First-principles data

When a Ti atom (in C11H19O2Ti; bonded to 2 O and 5 C, and to O of the surface) of the adsorbed product of the step O-Ti(C5Me5)(OMe)2* + H2O → O-Ti(C5Me5)(OH)(OMe)* + MeOH (earlier: Ti(C5Me5)(OMe)3 binds at O-H and loses OMe as MeOH) on hydroxylated anatase TiO2(001), with 4.7 terminal OH per nm² (coverage 0.78 per nm²) is calculated with PBEsol ΔSCF on r2SCAN+rVV10 geometries (remark: its lab check passed, but had no case like this; the real surface's full reconstruction is left out; the product may have lower forms; less sure for a transition metal in a compound), the core-level Ti 2p3/2 binding-energy shift (relative to the substrate's own line) is -0.89 eV.
When a surface Ti atom (bonded to 5 N, and to W of the adsorbate; level with the adsorbate-free surface's top heavy atom) beside the adsorbed product of the step W(CO)6 → W(CO)5* + CO* on bare TiN(100) (coverage 0.86 per nm²) is calculated with r2SCAN ΔSCF on r2SCAN+rVV10 geometries (remark: its lab check passed, but had no case like this; the program warned about the relaxation's electronic state; the product may have lower forms), the core-level Ti 2p3/2 binding-energy shift (relative to the substrate's own line) is 0.29 eV, the initial-state part of the Ti 2p3/2 shift (relative to the substrate's own line) is 0.36 eV and the final-state (screening) part of the Ti 2p3/2 shift (relative to the substrate's own line) is -0.07 eV.